Formula	Case	Theory	Remark	E_act vs. separately adsorbed reactants [eV]
reaction Mo(PhEt)2* + O* → Mo(PhEt)* + cyclo[C(CH2CH3)(O)CHCHCHCHCH]* on Mo(321)	PhEt: ethylbenzene	rev-vdW-DF2	this method missed its lab check; close to its periodic image, so may depend on the cell's size; the saddle is only one stage's, and another may be higher; DFT didn't follow the whole path	2.32
reaction Ru(tmm)* + O* → Ru(CH2C(CH)CH2)* + OH* on Ru(10-11)	tmm: trimethylenemethane	optB88-vdW//rev-vdW-DF2	the same calculation in rev-vdW-DF2 missed its lab check	1.46
MoI4* + SiCl3* → MoI3* + SiCl3I* on Mo3Si(110) (Si termination)	-	optB88-vdW//rev-vdW-DF2	the same calculation in rev-vdW-DF2 missed its lab check	0.69
reaction Rh(cod)* + O* → Rh(cyclo[CCH2CH2CHCHCH2CH2CH])* + OH* on Rh(211)	cod: 1,5-cyclooctadiene	RPBE//rev-vdW-DF2	-	1.38
reaction CoCp(CO)2* + H* → Co(CO)2* + CpH* on Co/Si-terminated CoSi(100)	-	rev-vdW-DF2	this method missed its lab check; only an estimate, as no saddle converged	1.15
reaction W(CH3)2* + H* → W(CH3)* + CH4* on the W(110) surface	-	rev-vdW-DF2	this method missed its lab check	1.99
reaction Ir(Me-amd)* + O* → Ir* + CH3NC(CH3)(O)NCH3* on Ir(111)	Me-amd: N,N'-dimethylacetamidinate	optB88-vdW//rev-vdW-DF2	the same calculation in rev-vdW-DF2 missed its lab check; the saddle is only one stage's, and another may be higher; DFT didn't follow the whole path	1.57
reaction CH2CHCHCHCHCHCC* + O* → CHCHCHCHCHCHCC* + OH* on the Cu(111) surface	-	RPBE//rev-vdW-DF2	-	1.27
reaction Mo((CH3)3CN)2(N(CH3)2)2* + H* → Mo((CH3)3CN)2(N(CH3)2)* + HN(CH3)2* on Mo/N-terminated β-Mo2N(001)	-	r2SCAN+rVV10//rev-vdW-DF2	the same calculation in rev-vdW-DF2 missed its lab check; the program warned about an electronic state; the saddle is only one stage's, and another may be higher; DFT didn't follow the whole path	1.79
reaction Rh(C2H4)2(Cp)* + H* → Rh(C2H4)2* + CpH* on Si-terminated MnP-type RhSi(011) (axes b < a < c)	-	optB88-vdW//rev-vdW-DF2	the same calculation in rev-vdW-DF2 missed its lab check; DFT didn't follow the whole path	0.91
reaction NH* + O* → OH* + N* on Si-terminated C49-TiSi2(021) (axes a < c < b)	-	optB88-vdW//rev-vdW-DF2	the same calculation in rev-vdW-DF2 missed its lab check; the barrier may be too low, as DFT didn't follow the whole path	1.20
the reaction TaF5* + SiCl3* → TaF4* + SiCl3F* on Si-terminated TaSi2(10-12)	-	r2SCAN+rVV10//rev-vdW-DF2	the same calculation in rev-vdW-DF2 missed its lab check; further bonds break past the saddle	0.80
the reaction Si3H8* + Cl* → SiH3SiH2SiH2* + HCl* on Mo/Si-terminated tetragonal MoSi2(110)	-	optB88-vdW//rev-vdW-DF2	the same calculation in rev-vdW-DF2 missed its lab check; an adsorbate has partly split	1.15